compound	symmetry	system	experiment	theory	remark	result
shandite-type Sn$_2$Ni$_3$S$_2$	#166	-	-	r2SCAN+rVV10	-	width of the photon-energy interval showing hyperbolic behaviour 0.00 eV; C* 6; CIELAB L* 75; red–green coordinate a* 2; b* 5; lowest of the three principal plasma energies 2.51 eV
SrSn5	P6/mmm	-	-	r2SCAN meta-GGA	-	ρ$_{calc}$ 6.56 g/cc; energy above the lowest-energy combination of other phases 98 meV atom⁻¹; cohesive energy 3.22 eV/atom; DOS at the Fermi level 0.46 per eV per atom
Tl$_2$YCa	#225	-	-	DFT (PBE)	-	net spin moment 0.0 μB/atom
SnMgCa	#62	-	-	r2SCAN meta-GGA	only rough, in a semimetal	plasma frequency anisotropy ω$_p$,mid/ω$_p$,max along the principal axes 0.95
Zr$_3$Po$_3$Cl$_{14}$	#2	-	-	HSE06+D3	-	heat of formation -1.6 eV/atom
RhLaNaH$_6$	#47	wavelength: 633, thickness: 10	-	r2SCAN+rVV10, for the best-conducting or the mean polarisation	-	lowest plasmon energy for the most conductive or the average polarisation 2.40 eV; interband onset energy (interband ε₂ = 1, best-conducting or average polarisation) 3.06 eV
rock-salt MnO	Fm-3m	-	density 5.4 g/cm³ (298 K), cohesive energy 4.75 eV per atom (rock-salt)	r2SCAN meta-GGA	-	ρ$_{calc}$ 5.48 g/cc; cohesive energy 4.91 eV/atom
Nb$_2$SeSCl$_2$	#156	-	-	r2SCAN+D4	-	ρ$_{calc}$ 4.97 g/cc; energy above the lowest-energy combination of other phases 59 meV atom⁻¹
NaGeBO$_4$	#161	-	-	r2SCAN+rVV10	-	V/N 14 Å³ per atom
AuBa$_3$	#164	-	-	isotropic Eliashberg theory in PBEsol	-	isotropic Migdal–Eliashberg critical temperature 0.0 K
Ba$_2$GeSe$_4$	#11	-	-	r2SCAN, of the electrons alone, at long wavelengths	-	Δn 0.081; refr. index 2.346
Zr$_3$Sc$_2$S$_7$	#2	-	-	r2SCAN meta-GGA	-	net spin moment 0.0 μB/atom
Al$_9$Ir$_2$Ba	#191	-	-	DFT (PBEsol)	-	intrinsic (phonon-limited) resistivity along the easy transport direction at 300 K 15.95 micro-ohm cm; electrical resistivity anisotropy ratio (max/min) 1.82; resistivity due to phonon scattering at 77 K, calculated with Ziman's formula 3.62 micro-ohm cm; phonon-limited temperature coefficient of resistivity α (300 K) 0.37 % per K; τ$_{Drude}$(300 K) 21.3 fs; plasma frequency (PBEsol) 3.18 eV
Li2PO2N	Cmc21	-	-	r2SCAN meta-GGA	without LO-TO splitting	highest phonon wavenumber at q = 0 (without LO–TO splitting) 1108 cm-1
ZnRaSbP	#129	-	-	r2SCAN+rVV10	-	net spin moment 0.0 μB/atom
RbNa2Au3Bi2	P-3m1	-	-	r2SCAN+rVV10	-	V/N 33 Å³ per atom
ScCuBaS$_3$	#63	-	-	an optimally tuned hybrid (PBE-based, with a spin-orbit correction)	-	calculated direct–fundamental bandgap difference (optimally tuned hybrid functional) 0.24 eV
CdRh$_3$Ba$_2$	#166	-	-	r2SCAN meta-GGA	-	heat of formation -0.2 eV/atom
Ti2CN	I41/amd	-	-	DFT (PBEsol)	-	coherence length ξ of the defect-free superconductor 854 nm; λ⟨ω²⟩ 1135 meV²; defect-free London length λ$_L$ 42 nm; ω$_{log}$ 45.1 meV
antimony selenide iodide (SbSeI)	#216	-	-	HSE06 hybrid DFT	-	calculated smallest direct band-gap energy E$_g$,dir 2.07 eV
InSr$_4$Ge$_3$	#44	-	-	phonons alone in r2SCAN, at 300 K	-	mean free path of conduction electrons at 300 K with the r2SCAN meta-GGA 10.0 nm
MoY$_6$O$_{12}$	#148	-	-	r2SCAN, of the electrons alone, at long wavelengths	-	refr. index 2.110; Δn 0.057
CuPH	#129	-	-	DFT (PBEsol)	-	V/N 13 Å³ per atom
2H-tungsten(IV) selenide	-	-	band gap 1.2 eV (n-type)	HSE06 hybrid DFT	-	calculated VBM–CBM gap 1.5 eV
dipotassium diselenide (KSe)	#194	-	-	r2SCAN+rVV10	-	ρ$_{calc}$ 2.97 g/cc; energy above the lowest-energy combination of other phases -18 meV atom⁻¹; cohesive energy 2.92 eV/atom
SnGaCaH	#156	-	-	r2SCAN+rVV10	-	average electron effective mass 0.30 m_0
AlGaSe$_2$	#160	-	-	r2SCAN+rVV10, averaged at 300 K	-	average effective mass of holes 0.46 m_0
yttrium monoaluminate (YAlO$_3$)	#62	-	-	DD-r2SCANH with spin-orbit coupling	-	lowest direct band-to-band transition energy minus band gap in DD-r2SCANH 0.00 eV
BeThLaSi$_3$	#25	-	-	DFT (PBEsol)	-	ω$_{log}$ 22.1 meV; λ⟨ω²⟩ 291 meV²
Au$_2$Ca$_2$Sr$_3$O$_8$	#69	-	-	r2SCAN meta-GGA	-	high-frequency relative permittivity 4.33; lowest optical phonon frequency ω$_{opt}$(Γ) 22 cm-1; ω$_{max}$(Γ) with LO–TO splitting 647 cm-1
3R β-CuSCN	R3m	-	-	r2SCAN, of the electrons alone, at long wavelengths	-	Δn 0.573; refr. index 2.163
Nb$_3$Si$_2$	#127	-	-	r2SCAN meta-GGA	-	heat of formation -0.7 eV/atom